Compound  Space group  Case  Theory  Result
Ni8SnGe  C2/m  on the lattice of Pd8SnGe  PBEsol+DMFT  largest lasting moment of a d shell in the paramagnet 0.395 μB; largest instantaneous moment of a d shell 1.036 μB; mass enhancement of the quasiparticles 2.587
TaWRu4Rh2  P4/mmm  -  r2SCAN meta-GGA  resistivity at 300 K 13.4 μΩ cm